DFT results

According to HSE06, C on Ge's site next to C on Ge's site in diamond-cubic Ge (Fd-3m) (net spin 0 μB at charge -2 and 1 μB at charge -3, in a metastable form at charge -2) (remark: the pair isn't bound at some charges; such values missed their lab check) has a full width at half maximum of the emission band at 0 K for hole capture at charge -3 of 0.10 eV.
According to harmonic transition-state theory on rev-vdW-DF2, the reaction Rh(Me-amd)(CO)2* + O* → Rh(Me-amd)(CO)* + CO2* on Rh(111) precovered with 10.2 O per nm² (1.57 nm² cell, Me-amd: N,N'-dimethylacetamidinate) (remark: this method missed its lab check on clean surfaces' barriers; the barrier may be too high, as the path starts above the reactants' lowest state; the barrier may be too low, as DFT didn't follow the whole path; a lower path may have been missed; DFT didn't follow the whole path; may be too fast, as any rise to the separated fragments isn't counted) has a log10(kf/s⁻¹) at 200 °C, per site at unit coverages of -1.6, a log10(kf/s⁻¹) at 300 °C, per site at unit coverages of 1.0 and a log10(kf/s⁻¹) at 400 °C, per site at unit coverages of 2.8.